Computed values

orthorhombic TiSiO$_{4}$ (space group Cmmm, orthorhombic)
functional: r2SCAN
hole mass (harmonic mean over directions): 1.729 m_e

rhombohedral HfSi$_{5}$N$_{8}$ (space group R$\bar{3}$m, rhombohedral), lattice fixed to that of GeSi$_{5}$N$_{8}$
functional: GFN1-xTB (tight binding)
hole mass (harmonic mean over directions): 1.021 m_e

cubic Mg$_{3}$Y$_{2}$As$_{4}$ (space group P$\bar{4}$3m, cubic), (001) biaxial strain, ε = +1.5%
functional: RPBE
hole mass (harmonic mean over directions): 0.514 m_e
energy relative to the unstrained cell: 3.191 meV/atom
mean in-plane stress, positive in tension: 1.158 GPa

Ga5SbSe9, sheet
functional: PBEsol
remark: doubtful
hole mass (harmonic mean over directions): 0.414 m_e